{"formula": "wurtzite AlN", "sg": "P6_3mc, hexagonal", "case": "Ru_Al center, charge -2, spin 3/2, about C3v symmetry, nucleus: Al with 4 N at 1.81 to 1.92 Å, 3.1 Å from the atom with the most spin, mean of 6 alike", "xc": "HSE06", "remark": "the isotropic part lacks core polarization", "²⁷Al Fermi contact coupling A_iso [MHz]": -0.85, "axial part b of the aluminum-27 hyperfine interaction (A∥ = A_iso + 2b) [MHz]": 0.58}
{"formula": "alpha-Al2O3", "sg": "R-3c", "case": "Ta on Al's site, charge -1, spin 3/2, about C3 symmetry, nucleus: Al with 6 O at 1.87 to 1.99 Å, 2.69 Å from the atom with the most spin", "xc": "DD-PBE0 on HSE06 geometries", "remark": "the isotropic part lacks core polarization", "²⁷Al Fermi contact coupling A_iso [MHz]": -3.08, "axial part b of the aluminum-27 hyperfine interaction (A∥ = A_iso + 2b) [MHz]": 1.10}